Calculated properties

## SnGeTeSe in Cm, no. 8
DFT (r2SCAN) results
Te–neighbour distance averaged over the 6 closest atoms: 3.098 Å
Se–neighbour distance averaged over the 6 closest atoms: 3.047 Å